DFT results

PBE+D3 predicts that neutral antisite Li on the Al sublattice (site 1 of 2) in Li₂AgAl₃O₆ (C2/m) (periodic cell with 36 atoms) (remark: doubtful) has a net magnetic moment of the simulation cell (spin only) of 1.995 μB.